Calculations on Hf3Mn2Pd in P4/mmm with SevenNet-l3i5 (machine-learned potential) (remark: without LO-TO splitting) yield a top zone-centre optical mode of 252 1/cm. Calculations on a neutral Si vacancy (6-fold site) in HfIr6Si4 in P-6m2 (33-atom cell, chemical potentials of the pure elements) with PET-OMat-S (machine-learned potential) yield a formation enthalpy of 3.16 eV. With DFT (PBEsol), we obtain for the (010) surface of Zn4SSe3 in Cm (thickness t = 3.9 Å) a surface energy γ of 0.35 J m⁻². With r2SCAN meta-GGA, we obtain for V2Ru3 in I4/mmm a unit cell dimension a of 2.984 Å and a cell length c of 15.25 Å. Calculations on the (110) surface of CoPt4Ni in P4/mmm (thickness t = 5.7 Å) with HSE06 hybrid DFT yield a DOS near EF (about ±0.2 eV) of 0.482 states/eV per atom, a spin polarization P close to the Fermi level of -28.76 % and a maximum local spin moment of 2.564 μB. With HSE06 hybrid DFT, we obtain for W substituting for Ta in Zr3Ta2C5 in C2/m (1 in 6) a substitution energy E_sub of 1.96 eV. With TM, we obtain for the (110) surface of Pd8Si2S in C2/m (thickness t = 7.6 Å) a calculated band-gap energy of 0.00 eV. Calculations on La2Pd4InAl in P-3m1 with PET-OMat-S (machine-learned potential) (remark: without LO-TO splitting) yield a top zone-centre optical mode of 227 1/cm.